At the r2SCAN level, Ir₅Ni₃ (I4̄m2, #119) (-0.8% biaxial strain parallel to (001)) shows a cell parameter a of 3.681 Å, a length of lattice vector c of 15.19 Å, a ρ_calc of 18.34 g/cc, a mean NN distance of 2.597 Å, a smallest first-neighbour distance of nickel of 2.591 Å and a largest Ni–ligand distance in the first coordination shell of 2.686 Å.
According to rev-vdW-DF2, Sn2WMoS8 (P3m1) has a cell parameter a of 3.382 Å, a length of lattice vector c of 24.30 Å, a ρ_calc of 5.337 g/cc, a mean NN distance of 2.511 Å, a smallest first-neighbour distance of molybdenum of 2.464 Å and a largest Mo–ligand distance in the first coordination shell of 2.466 Å.